DFT results

r²SCAN predicts that Ga8Te12S3 (C2/c) has an ε∞ (r2SCAN) of 14.74.